{"compound": "reaction Ir(MeCp)(chd)* → Ir(cyclo[C(CH2)CHCHCHCH])(chd)* + H* on Ir(211) precovered with 7.7 O per nm²", "system": "1.82 nm² cell, chd: 1,3-cyclohexadiene", "method": "r²SCAN+rVV10//rev-vdW-DF2", "remark": "the same calculation in rev-vdW-DF2 missed its lab check on clean surfaces' barriers", "transition-state energy relative to the gas-phase reactant [eV]": -2.14}
{"compound": "reaction MoH2Cp2* → MoH2(cyclo[CCHCHCHCH])(Cp)* + H* on Mo(111)", "method": "rev-vdW-DF2", "remark": "this method missed its lab check; it probably has a faster way to split; only an estimate, as no saddle converged; further bonds break past the saddle", "transition-state energy relative to the gas-phase reactant [eV]": -3.99}
{"compound": "elementary step N2H4* → NH2NH* + H* on Cl-covered Ru(0001) with 5.9 preadsorbed Cl atoms per nm²", "system": "1.02 nm² cell", "method": "rev-vdW-DF2", "remark": "this method missed its lab check on clean surfaces' barriers; any barrier to entering the layer is left out", "transition-state energy relative to the gas-phase reactant [eV]": -0.64}
{"compound": "(CH3)3CNH2* decomposition to CH3C(CH2)(CH3)NH2* and H* on the (111) face of rhodium carrying 1.9 acetylacetonate groups per square nanometer", "system": "1.57 nm² cell, acac: acetylacetonate", "method": "r²SCAN+rVV10//rev-vdW-DF2", "remark": "the same calculation in rev-vdW-DF2 missed its lab check on clean surfaces' barriers; any barrier to entering the layer is left out; the slab's lower magnetic state isn't used", "transition-state energy relative to the gas-phase reactant [eV]": -0.97}
{"compound": "SiCl3N(CH3)2* dissociating to N(CH3)2* + SiCl3* on Mo/Si-terminated tetragonal MoSi2 (110)", "method": "RPBE//rev-vdW-DF2", "remark": "only an estimate, as no saddle converged", "transition-state energy relative to the gas-phase reactant [eV]": 0.92}
{"compound": "fragmentation of surface-bound Ti(C6H6)2 into surface-bound Ti(C6H6) and C6H6 on the Si-terminated (021) plane of C49-type TiSi2 (a shortest, b longest)", "method": "RPBE//rev-vdW-DF2", "remark": "the path may rise further; only an estimate, as no saddle converged", "transition-state energy relative to the gas-phase reactant [eV]": 0.43}
{"compound": "the reaction Ni(Me-amd)2* → Ni(CH3NC(CH3)NCH2)(Me-amd)* + H* on Al/Ni-terminated NiAl(110) precovered with 2.4 Me-amd per nm²", "system": "1.64 nm² cell, Me-amd: N,N'-dimethylacetamidinate", "method": "RPBE//rev-vdW-DF2", "remark": "any barrier to entering the layer is left out", "transition-state energy relative to the gas-phase reactant [eV]": 4.86}
{"compound": "splitting of surface-bound SiH3Cl into adsorbed SiH2Cl and one hydrogen adatom on the silicon-terminated (110) face of Mo3Si precovered with 17.0 oxygen atoms per square nanometer", "system": "1.35 nm² cell", "method": "rev-vdW-DF2", "remark": "this method missed its lab check on clean surfaces' barriers; the layer has a lower arrangement that the search missed; the surface itself rearranges; counts from the reactant's rearranged layer; the top may be too high, as its layer is in a higher form than the reactant's; the search may have missed a lower arrangement of the layer; may include a further rebuilding of the surface; only an estimate, as no saddle converged", "transition-state energy relative to the gas-phase reactant [eV]": 3.94}